formula  space group  theory  result
Ca2PdZn2  Immm, no. 71  vdW-DF-cx  electronic DOS in a window of about ±0.2 eV centered on the Fermi energy 0.567 states/eV per atom
ZnY2F8  C2/m, no. 12  r2SCAN+D3(BJ)  V/N 13 Å3/atom